Calculated properties

H2O adsorbed on Mo(110)
functional: detailed balance with unit sticking on r²SCAN+rVV10//rev-vdW-DF2
remark: the same calculation in rev-vdW-DF2 missed its lab check on binding energies
log10 of the rate constant for desorption in s⁻¹ at 200 °C: 7.2
log10 of the rate constant for desorption in s⁻¹ at 300 °C: 8.5
log10 of the rate constant for desorption in s⁻¹ at 400 °C: 9.3

cyclo[CH(CH(CH3)2)CH2CH2CH(CH3)CH2CH2] adsorbed on Ru(0001)
functional: detailed balance with unit sticking on r²SCAN+rVV10//rev-vdW-DF2
remark: the same calculation in rev-vdW-DF2 missed its lab check on binding energies
log10 of the rate constant for desorption in s⁻¹ at 200 °C: 1.7
log10 of the rate constant for desorption in s⁻¹ at 300 °C: 4.4
log10 of the rate constant for desorption in s⁻¹ at 400 °C: 6.2

MoOI adsorbed on Si-terminated tetragonal MoSi2(112)
functional: detailed balance with unit sticking on RPBE//rev-vdW-DF2
remark: the same calculation in rev-vdW-DF2 missed its lab check on binding energies
log10 of the rate constant for desorption in s⁻¹ at 200 °C: -29.9
log10 of the rate constant for desorption in s⁻¹ at 300 °C: -21.4
log10 of the rate constant for desorption in s⁻¹ at 400 °C: -15.5

Rh(EtCp)(CO)2 adsorbed on Rh(111)
functional: detailed balance with unit sticking on rev-vdW-DF2
remark: this method missed its lab check on binding energies
log10 of the rate constant for desorption in s⁻¹ at 200 °C: -16.7
log10 of the rate constant for desorption in s⁻¹ at 300 °C: -10.5
log10 of the rate constant for desorption in s⁻¹ at 400 °C: -6.3

CH3(ads) on Ir(111)
functional: detailed balance with unit sticking on RPBE//rev-vdW-DF2
remark: the same calculation in rev-vdW-DF2 missed its lab check on binding energies
log10 of the rate constant for desorption in s⁻¹ at 200 °C: -1.0
log10 of the rate constant for desorption in s⁻¹ at 300 °C: 1.9
log10 of the rate constant for desorption in s⁻¹ at 400 °C: 3.9

HBr adsorbed on Si-terminated ZrSi2(021) (axes c < a < b)
functional: detailed balance with unit sticking on optB88-vdW//rev-vdW-DF2
remark: the same calculation in rev-vdW-DF2 missed its lab check on binding energies; some starts fell apart, so it may be short-lived
log10 of the rate constant for desorption in s⁻¹ at 200 °C: 11.5
log10 of the rate constant for desorption in s⁻¹ at 300 °C: 12.0
log10 of the rate constant for desorption in s⁻¹ at 400 °C: 12.4

N2O(ads) on Co(0001)
functional: detailed balance with unit sticking on r²SCAN+rVV10//rev-vdW-DF2
remark: the same calculation in rev-vdW-DF2 missed its lab check on binding energies; some starts fell apart, so it may be short-lived
log10 of the rate constant for desorption in s⁻¹ at 200 °C: 6.4
log10 of the rate constant for desorption in s⁻¹ at 300 °C: 8.2
log10 of the rate constant for desorption in s⁻¹ at 400 °C: 9.3

SiH3Cl adsorbed on Ru/Si-terminated CsCl-type RuSi(110)
functional: detailed balance with unit sticking on rev-vdW-DF2
remark: this method missed its lab check on binding energies; some starts fell apart, so it may be short-lived
log10 of the rate constant for desorption in s⁻¹ at 200 °C: -1.1
log10 of the rate constant for desorption in s⁻¹ at 300 °C: 1.9
log10 of the rate constant for desorption in s⁻¹ at 400 °C: 4.0

cyclo[C(CH2CH3)(SiH3)CHCHCHCH] adsorbed on Ni/Si-terminated NiSi(010) (axes b < a < c)
functional: detailed balance with unit sticking on RPBE//rev-vdW-DF2
remark: the same calculation in rev-vdW-DF2 missed its lab check on binding energies
log10 of the rate constant for desorption in s⁻¹ at 200 °C: 10.7
log10 of the rate constant for desorption in s⁻¹ at 300 °C: 12.4
log10 of the rate constant for desorption in s⁻¹ at 400 °C: 13.6

CH3Cl adsorbed on Al-terminated θ-CuAl2(001)
functional: detailed balance with unit sticking on r²SCAN+rVV10//rev-vdW-DF2
remark: the same calculation in rev-vdW-DF2 missed its lab check on binding energies
log10 of the rate constant for desorption in s⁻¹ at 200 °C: 11.3
log10 of the rate constant for desorption in s⁻¹ at 300 °C: 11.8
log10 of the rate constant for desorption in s⁻¹ at 400 °C: 12.0

PF3 adspecies on the Si termination of Mo3Si(110)
functional: detailed balance with unit sticking on r²SCAN+rVV10//rev-vdW-DF2
remark: the same calculation in rev-vdW-DF2 missed its lab check on binding energies
log10 of the rate constant for desorption in s⁻¹ at 200 °C: -0.4
log10 of the rate constant for desorption in s⁻¹ at 300 °C: 2.5
log10 of the rate constant for desorption in s⁻¹ at 400 °C: 4.5

C2H6 on Mo/N-terminated β-Mo2N(001)
functional: detailed balance with unit sticking on optB88-vdW//rev-vdW-DF2
remark: the same calculation in rev-vdW-DF2 missed its lab check on binding energies
log10 of the rate constant for desorption in s⁻¹ at 200 °C: 11.0
log10 of the rate constant for desorption in s⁻¹ at 300 °C: 11.6
log10 of the rate constant for desorption in s⁻¹ at 400 °C: 11.9

Si-terminated C49-TiSi2(021) slab (cell edges a < c < b) with adsorbed TiF3
functional: detailed balance with unit sticking on optB88-vdW//rev-vdW-DF2
remark: the same calculation in rev-vdW-DF2 missed its lab check on binding energies; the surface itself rearranges
log10 of the rate constant for desorption in s⁻¹ at 200 °C: -6.6
log10 of the rate constant for desorption in s⁻¹ at 300 °C: -2.4
log10 of the rate constant for desorption in s⁻¹ at 400 °C: 0.6

Al(CH3CH(CH3)O)(CH3)2 adsorbed on the aluminum-terminated (110) surface of γ-phase TiAl
functional: detailed balance with unit sticking on optB88-vdW//rev-vdW-DF2
remark: the same calculation in rev-vdW-DF2 missed its lab check on binding energies
log10 of the rate constant for desorption in s⁻¹ at 200 °C: -0.5
log10 of the rate constant for desorption in s⁻¹ at 300 °C: 3.0
log10 of the rate constant for desorption in s⁻¹ at 400 °C: 5.4

CH3CHCHCCH adsorbed on IrAl(110) exposing both Al and Ir atoms
functional: detailed balance with unit sticking on optB88-vdW//rev-vdW-DF2
remark: the same calculation in rev-vdW-DF2 missed its lab check on binding energies
log10 of the rate constant for desorption in s⁻¹ at 200 °C: -7.4
log10 of the rate constant for desorption in s⁻¹ at 300 °C: -2.7
log10 of the rate constant for desorption in s⁻¹ at 400 °C: 0.7

Si2H6 adsorbed on Si-terminated PtSi(011) (axes b < a < c)
functional: detailed balance with unit sticking on rev-vdW-DF2
remark: this method missed its lab check on binding energies
log10 of the rate constant for desorption in s⁻¹ at 200 °C: 11.6
log10 of the rate constant for desorption in s⁻¹ at 300 °C: 12.1
log10 of the rate constant for desorption in s⁻¹ at 400 °C: 12.4

H2 adspecies on the Si termination of Mo5Si3(110)
functional: detailed balance with unit sticking on rev-vdW-DF2
remark: this method missed its lab check on binding energies
log10 of the rate constant for desorption in s⁻¹ at 200 °C: 11.4
log10 of the rate constant for desorption in s⁻¹ at 300 °C: 11.4
log10 of the rate constant for desorption in s⁻¹ at 400 °C: 11.3

HCHO adspecies on the Si termination of tetragonal WSi2(112)
functional: detailed balance with unit sticking on rev-vdW-DF2
remark: this method missed its lab check on binding energies
log10 of the rate constant for desorption in s⁻¹ at 200 °C: -1.6
log10 of the rate constant for desorption in s⁻¹ at 300 °C: 1.7
log10 of the rate constant for desorption in s⁻¹ at 400 °C: 4.0

CO adspecies on the Al termination of Al3Ta(110)
functional: detailed balance with unit sticking on r²SCAN+rVV10//rev-vdW-DF2
remark: the same calculation in rev-vdW-DF2 missed its lab check on binding energies
log10 of the rate constant for desorption in s⁻¹ at 200 °C: 6.5
log10 of the rate constant for desorption in s⁻¹ at 300 °C: 8.1
log10 of the rate constant for desorption in s⁻¹ at 400 °C: 9.2

atomic Cl adsorbed on Ni-terminated δ-Ni2Si(100) (axes b < a < c)
functional: detailed balance with unit sticking on optB88-vdW//rev-vdW-DF2
remark: the same calculation in rev-vdW-DF2 missed its lab check on binding energies
log10 of the rate constant for desorption in s⁻¹ at 200 °C: -22.6
log10 of the rate constant for desorption in s⁻¹ at 300 °C: -16.1
log10 of the rate constant for desorption in s⁻¹ at 400 °C: -11.6

Al(CH3CH(CH3)O)I2(ads) on Al3Ti(110) with outermost Al layer
functional: detailed balance with unit sticking on optB88-vdW//rev-vdW-DF2
remark: the same calculation in rev-vdW-DF2 missed its lab check on binding energies
log10 of the rate constant for desorption in s⁻¹ at 200 °C: -12.1
log10 of the rate constant for desorption in s⁻¹ at 300 °C: -6.7
log10 of the rate constant for desorption in s⁻¹ at 400 °C: -3.0

cyclo[CH2CH2CH2CHCH] adsorbed on Co/Si-terminated CoSi2(110)
functional: detailed balance with unit sticking on optB88-vdW//rev-vdW-DF2
remark: the same calculation in rev-vdW-DF2 missed its lab check on binding energies
log10 of the rate constant for desorption in s⁻¹ at 200 °C: 2.9
log10 of the rate constant for desorption in s⁻¹ at 300 °C: 5.5
log10 of the rate constant for desorption in s⁻¹ at 400 °C: 7.3

Al(CH3)3(ads) on W(110)
functional: detailed balance with unit sticking on optB88-vdW//rev-vdW-DF2
remark: the same calculation in rev-vdW-DF2 missed its lab check on binding energies; some starts fell apart, so it may be short-lived
log10 of the rate constant for desorption in s⁻¹ at 200 °C: 0.6
log10 of the rate constant for desorption in s⁻¹ at 300 °C: 3.9
log10 of the rate constant for desorption in s⁻¹ at 400 °C: 6.1